According to DFT-PBEsol, Ni2Zr2GeSb (110) in I-42d (thickness t = 8.4 Å) has a vacuum work function of 4.19 eV. At the HISS level, Y2MgGeO6 (11-20) in R-3 (thickness t = 10.8 Å) shows a calculated E_g of 5.84 eV. According to DFT-PBEsol, cadmium at the gallium position in Ga2Pt9Cr in P4/mmm (on 1 of 8 sublattice sites) has a substitution energy of 0.95 eV. At the DFT-PBEsol level, germanium at the aluminum position (2-fold site) in Al3Rh in P42/mnm (on 1 of 24 sublattice sites) (remark: doubtful) shows a substitution energy of 0.76 eV. At the DFT-PBEsol level, FeTi2 (110) in I4/mmm (thickness t = 10.4 Å) shows a vacuum work function of 4.22 eV. According to r2SCAN+rVV10+SOC, the (001) surface of VW2 in I4/mmm (4.6 Å film) has a surface formation energy of 4.70 J/m². According to rVV10, WTaS2Se2 in R3m (remark: doubtful: the average over energy may be far from the value at the Fermi level itself, and can even change the other way) has a DOS near E_F (about ±0.4 eV) of 0.381 states/eV per atom. At the r2SCAN+D3(BJ) level, a neutral Ag-on-Sr antisite in Sr2AgAuO4 in C2/m (24-atom cell) (remark: doubtful) shows a total magnetic moment per cell of 1 Bohr magnetons. According to DFT-PBEsol, PbZrO4 (110) in I41md (thickness t = 12.3 Å) has a surface formation energy of 1.05 J/m². According to DFT (LDA), a neutral missing oxygen atom (next to 2 Hf and 2 Zn) in SnHfZn4O8 in P2/m (28-atom supercell, referenced to the pure elements) (remark: doubtful: it includes the strain energy of another functional's geometry) has an energy of formation of 5.99 eV. At the mBJ level, Sn3O4 in P21/c shows a CBM effective mass of 0.56 m₀. According to DFT-HSE06, Sr2LaMg3Pd6Hg3 in F222 has a calculated E_g of 0.00 eV. At the DFT-HSE06 level, a (110) film of Y4RuCu3 (about 7 Å thick, with Mn for the outermost Cu) shows a magnetic moment per atom of 0.91 μB per atom. At the DFT-PBEsol level, indium at the palladium position (13-fold site) in ZnPd2Zr3 in P4mm (on 1 of 8 sublattice sites) shows a DOS near E_F (about ±0.4 eV) of 0.737 states/eV per atom. According to DFT-HSE06, GaHf3N (110) in Cmcm (thickness t = 6.4 Å) has a vacuum work function of 3.56 eV. At the r2SCAN+D3(BJ) level, bismuth at the titanium position (3-fold site) in Mo2Ti2S7Te in P3m1 (on 1 of 8 sublattice sites) shows a DOS near E_F (about ±0.4 eV) of 0.305 states/eV per atom, a spin polarisation of the electronic states near the Fermi level of 7.21 % and a highest spin moment of any atom of 0.302 Bohr magnetons.